Simulation summary

[PBE] AlIrLa(1 0 1) surface (space group Pnma): surface energy per unit area = 0.91 J/m2
[r2SCAN] Ba2Pd2Cd (space group Immm), (011) surface: surface energy per unit area = 0.45 J/m2
[rev-vdW-DF2] HgCl2(10-13) surface (space group P-3m1): surface energy per unit area = 0.20 J/m2
[rev-vdW-DF2] HfCu2Cl6(0001) surface (space group P-3): surface energy per unit area = 0.12 J/m2